Computed values

monoclinic V$_2$Mo$_5$ (space group C2/m) was studied in HSE06 (remark: doubtful: it includes the strain energy of another functional's geometry), where its energy of formation equals -0.13 eV per atom.
monoclinic NbW$_4$(100) surface (space group C2/m) (thickness t = 19.4 Å) was studied in HSE03, where its density of states within about 0.2 eV of the Fermi level equals 0.412 states/eV per atom.
Substitutional silver on the platinum site (Ag$_\text{Pt}$) in hexagonal LaPtPdIn (space group P$\bar{6}$m2) (1/8 substitution) was studied in r²SCAN, where its density of states within about 0.4 eV of the Fermi level equals 0.485 states/eV per atom.
Within LDA, the (10-10) surface of NiPo (space group P63/mmc) (3.6 Å film) is found to have a work function of 4.13 eV.